formula & case & method & remark & result \\
\hline
a-In–Ga–Zn–O with cation ratio In:Ga:Zn = 1:1:2 & Zn atom (bonded to 3 O; to 4 O without the defect; 1.65 Å from the defect) at an O vacancy (charge 0; the missing O was bonded to 2 In and 2 Zn; nearest metals Zn at 1.7 Å, In at 1.8 Å, In at 2.5 Å, Zn at 2.6 Å and Zn at 3.5 Å) & LAK on r2SCAN geometries & such values missed their lab check; a learned potential made the glass & zinc-67 quadrupolar coupling C_Q -16.0 MHz \\
a-InGaZnO$_{4}$ & Zn atom (neighbours O at 1.88, 1.99 and 2.05 Å; H at 1.66 Å; nearest metal In at 3.01 Å; 1.66 Å from the defect) at an O vacancy holding one H (charge +1; as H on metal; the missing O was bonded to 3 In and 1 Zn; nearest metals Zn at 1.8 Å, In at 2.1 Å, In at 2.4 Å, In at 2.5 Å and Ga at 3.6 Å) & LAK on r2SCAN geometries & such values missed their lab check; a learned potential made the glass & zinc-67 quadrupolar coupling C_Q -20.9 MHz; quadrupolar asymmetry parameter η$_{Q}$ 0.77 \\
amorphous In-Zn oxide (In:Zn = 1:3) & Zn atom (bonded to 4 O; 3.82 Å from the defect) at an O vacancy holding one H (charge +1; as H on metal; the missing O was bonded to 1 In and 3 Zn; nearest metals Zn at 1.7 Å, In at 2.1 Å, Zn at 2.2 Å, Zn at 2.5 Å and Zn at 3.1 Å) & LAK on r2SCAN geometries & such values missed their lab check; a learned potential made the glass & zinc-67 quadrupolar coupling C_Q -24.8 MHz \\
a-In–Ga–Zn–O with cation ratio In:Ga:Zn = 1:1:4 & Zn atom (bonded to 5 O at 1.98 to 2.25 Å), sample 1, generated by quenching, no defect introduced & HSE06 on r2SCAN geometries & such values missed their lab check; a learned potential made the glass & zinc-67 quadrupolar coupling C_Q -13.3 MHz \\
amorphous indium-zinc oxide (1:5 In:Zn) & Zn atom (bonded to 5 O; 2.50 Å from the defect) at interstitial H (charge -1; as a hydroxyl; nearest metals Zn at 2.4 Å, Zn at 2.5 Å, Zn at 2.5 Å, Zn at 2.5 Å and Zn at 2.6 Å) & HSE06 on r2SCAN geometries & such values missed their lab check; a learned potential made the glass; it may ionize in a larger cell; metals trap two of the electrons, and in HSE06 such forms are almost never as stable as charge +1 & zinc-67 quadrupolar coupling C_Q 16.9 MHz \\
a-In–Ga–Zn–O with cation ratio In:Ga:Zn = 1:3:6 & Zn atom (bonded to 4 O at 1.95 to 2.01 Å), sample 1, generated by quenching, no defect introduced & HSE06 on r2SCAN geometries & such values missed their lab check; a learned potential made the glass & zinc-67 quadrupolar coupling C_Q 15.0 MHz \\
a-In–Ga–Zn–O with cation ratio In:Ga:Zn = 4:2:3 & Zn atom (bonded to 4 O; to 5 O without the defect; 3.87 Å from the defect) at interstitial H (charge -1; as a hydroxyl; nearest metals Zn at 2.7 Å, Ga at 2.7 Å, Zn at 2.7 Å, In at 2.8 Å and In at 3.0 Å) & LAK on r2SCAN geometries & such values missed their lab check; a learned potential made the glass; metals trap two of the electrons, and in HSE06 such forms are almost never as stable as charge +1; includes a lasting rearrangement of the glass & zinc-67 quadrupolar coupling C_Q 16.1 MHz \\
a-In–Ga–Zn–O with cation ratio In:Ga:Zn = 2:1:1 & Zn atom (bonded to 4 O; 2.85 Å from the defect) at interstitial H (charge +1; as a hydroxyl; nearest metals Ga at 2.5 Å, Zn at 2.6 Å, In at 2.7 Å, Zn at 2.8 Å and In at 3.0 Å) & HSE06 on r2SCAN geometries & such values missed their lab check; a learned potential made the glass; includes a lasting rearrangement of the glass & zinc-67 quadrupolar coupling C_Q -39.2 MHz \\
amorphous gallium-zinc oxide (1:2 Ga:Zn) & Zn atom (bonded to 4 O; 2.59 Å from the defect) at an O vacancy (charge 0; the missing O was bonded to 2 Ga and 2 Zn; nearest metals Ga at 1.6 Å, Ga at 1.7 Å, Zn at 2.6 Å, Zn at 2.8 Å and Zn at 3.3 Å) & r2SCAN & such values missed their lab check; a learned potential made the glass; includes a lasting rearrangement of the glass & zinc-67 quadrupolar coupling C_Q 27.6 MHz; quadrupolar asymmetry parameter η$_{Q}$ 0.81 \\
amorphous gallium-zinc oxide (1:5 Ga:Zn) & Zn atom (with a share of the trapped electrons; neighbours O at 1.95, 2.08 and 2.09 Å; nearest metal Zn at 2.49 Å; 1.3 Å from the defect) at an O vacancy (charge 0; the missing O was bonded to 1 Ga and 3 Zn; nearest metals Zn at 1.3 Å, Zn at 1.6 Å, Zn at 1.8 Å, Ga at 2.3 Å and Zn at 3.3 Å) & HSE06 on r2SCAN geometries & such values missed their lab check; a learned potential made the glass & zinc-67 quadrupolar coupling C_Q -23.4 MHz; quadrupolar asymmetry parameter η$_{Q}$ 0.49 \\
a-In–Ga–Zn–O with cation ratio In:Ga:Zn = 3:1:2 & Zn atom (bonded to 4 O at 1.94 to 2.03 Å), sample 1, generated by quenching, no defect introduced & r2SCAN & such values missed their lab check; a learned potential made the glass & zinc-67 quadrupolar coupling C_Q 12.0 MHz; quadrupolar asymmetry parameter η$_{Q}$ 0.41 \\